A Zr atom (in C9H17N2Zr; bonded to 2 N and 5 C, and to 2 O of the surface) of the adsorbed product of the step O-H* + ZrCp(NMe2)3 → O-Zr(C5H5)(NMe2)2* + HNMe2 on hydroxylated m-HfO2(-111) with 2.3 terminal OH, 2.3 bridging OH and 2.3 H2O per nm² (adsorbed at an areal density of 0.76/nm²) was studied in r²SCAN+rVV10 (remark: the product may have lower forms), where its Δz above the uppermost heavy atom of the adsorbate-free surface equals 1.5 angstrom.
A C atom (in a molecule with no bond to the surface; bonded to 3 H and Hf) of intact adsorbed Hf(MeCp)2Me(OMe) on SiO2 (amorphous, Si-CH3 coverage 4.1 nm⁻²) (adsorbed at an areal density of 0.69/nm²) was studied in r²SCAN+rVV10 (remark: one small patch, and a learned potential made the glass), where its Δz above the uppermost heavy atom of the adsorbate-free surface equals 2.5 angstrom.